Computed values

r2SCAN+D3(BJ) run on triclinic RhO2F6 in P-1, No. 2, P = 4 GPa finished: wavenumber of the lowest-lying optical phonon at the Brillouin zone centre (negative if imaginary) = 85.91 1/cm
SOGGA run on WRuNi2 in I4/mmm finished: V/N = 12.3 Å3/atom
GAM run on trigonal La3YS6 in P3m1, No. 156, under biaxial strain of -1.5% in the (11-20) plane finished: strain energy = 2.768 meV/atom, mean in-plane normal stress in the tension-positive convention = -0.895 GPa
DFT-HSE06 run on hexagonal BaLiSi in P63/mmc, No. 194 finished: E_f = -0.15 eV per atom
DFT-PBEsol run on B19 TiPt, ε_[001] = +3%, uniaxial finished: theoretical VBM–CBM gap = 0.00 eV
DFT-r2SCAN run on monoclinic KLa2NbO6 in C2/m, No. 12, under biaxial strain of -1.5% in the (010) plane finished: theoretical VBM–CBM gap = 4.21 eV
MS2 run on Al2SiTe in I-42d (remark: doubtful) finished: electron band mass = 0.34 mₑ
DFT-PBEsol run on cubic TiOsIrAl in F-43m, No. 216 finished: longitudinal wave velocity of the polycrystalline aggregate = 5.802 km s⁻¹, polycrystalline transverse sound velocity = 3.306 km s⁻¹, Debye temperature Θ_D from the average sound velocity = 455.3 K